DFT results

Ta3Ge [I-4], +3% biaxial strain in the (001) plane, other dimensions held | BEEF-vdW | density of states within about 0.4 eV of the Fermi energy 0.675 states/eV per atom
Fe₆GaGe₂ [P6̄2m] | AM05 (remark: doubtful: it includes the strain energy of another functional's geometry) | formation energy from the elements -0.10 eV per atom
CsRbMgI₄ [I4mm] | r²SCAN | calculated band gap 3.23 eV
ScAgHfS4 [Imma], on the lattice of ScAgHfSe4 | r²SCAN | ⟨d_NN⟩ 2.619 Å | mean distance d_avg of the 4 nearest atoms from the S site 2.663 Å
Sr₃PtIn₃Sn₂ [P6̄2m], uniaxial strain ∥ [0001]: -1% | revTPSS | density of states within about 0.2 eV of the Fermi energy 0.380 states/eV per atom
Hf5S3Se6Te [P3m1] | N12 | calculated band gap 0.00 eV
Au7Cu [Fmmm] | HSE | formation energy from the elements -0.02 eV per atom
Ca₂CdO₂I₂ [C2/m] | LDA | formation energy from the elements -2.30 eV per atom
Ga4BP5 [I-4m2] | GGA-PBEsol | m_h* (harmonic average over directions) 0.228 m_0 | G_Hill 60.78 GPa | aggregate Young's modulus Y (VRH) 150.5 GPa | elastic constant C11 182.6 GPa | elastic constant C12 35.32 GPa
Pb6Zn4Se2TeS7 [Pm] | WC | calculated band gap 0.88 eV
NaAu3GeTe4 [P-43m] | SevenNet-0 (machine-learned potential) | formation energy from the elements -0.20 eV per atom
Ni₂BC [Pm] | OFR2 | density of states within about 0.4 eV of the Fermi energy 0.498 states/eV per atom
Pd₃AuZn [C2/c] | r²SCAN | density of states within about 0.2 eV of the Fermi energy 0.382 states/eV per atom
Ca₂AlGaN₂ [P4mm] | SCAN (remark: doubtful: the k-mesh, or the interpolation on it, may be too coarse) | density of states within about 0.2 eV of the Fermi energy 0.138 states/eV per atom
Ba₃FeSn₂O₉ [P3̄m1], external pressure of 5 GPa | GGA-PBEsol | magnetic moment per atom 0.27 μB/atom
Cu3W13 [Amm2] | EAM (force field) (remark: without LO-TO splitting) | highest-frequency Γ mode without LO–TO splitting 243 cm⁻¹
MgCoNi₃O₈ [R3̄m] | WC | density of states within about 0.4 eV of the Fermi energy 0.689 states/eV per atom
Ti₂ZrCo₃ [P4/mmm] | LDA | bulk modulus 197 GPa
MgMnSn [P4/nmm], spins alternating (001) planes | r²SCAN | density of states within about 0.4 eV of the Fermi energy 0.464 states/eV per atom | max. atomic spin moment m_s 3.520 Bohr magnetons
Fe3SnTe2 [P63/mmc] | LDA | formation energy from the elements 0.00 eV per atom
Cd₃Be₂Se₅ [Imm2] | PET-OMat-S (machine-learned potential) | G_Hill 23.89 GPa | aggregate Young's modulus Y (VRH) 62.39 GPa | Hill-averaged Poisson ratio 0.306 | aggregate compressional wave velocity V_P 4.068 km s⁻¹ | speed of sound (shear waves, polycrystal) 2.152 km s⁻¹ | Debye temperature from elastic constants 247.8 K
stannite copper cadmium germanium selenide, (100) in-plane biaxial strain of -3% | PET-OMat-S+D3(BJ) (machine-learned potential) | total energy per atom referenced to zero strain 7.359 meV/atom | mean in-plane stress σ_∥ (positive = tensile) -1.730 GPa
Sr₂Ca₂Bi₂Se [I4/mmm], external pressure of 1 GPa | ωB97X | calculated minimum direct band gap 4.410 eV | median photon energy of the optical transitions 6.986 eV
Fe₄NiAl₂ [R3̄m], external pressure of 2 GPa | MS-B86bl | density of states within about 0.2 eV of the Fermi energy 0.444 states/eV per atom | DOS spin polarization near E_F 2.11 % | max. atomic spin moment m_s 2.248 Bohr magnetons